First-principles data

wolfram (W) [Im-3m], ordered alloy with Al on 1 of 16 W sites, uncharged W$_{15}$Al ordered cell, symmetry Pm-3m, pulled along [100] under uniaxial stress by RPBE -> true tensile stress (at 13.9% tensile strain) 23.5 GPa, true tensile stress (at 15% tensile strain) 23.3 GPa, true tensile stress (at 16.2% tensile strain) 22.9 GPa, true tensile stress (at 17.5% tensile strain) 21.9 GPa
copper (Cu) [Fm-3m], ordered alloy with Nb on 1 of 16 Cu sites, Cu$_{15}$Nb, no net charge, symmetry Im-3m, stretched along [110], other stresses zero by DFT-PBEsol -> true tensile stress (at 10% tensile strain) 3.09 GPa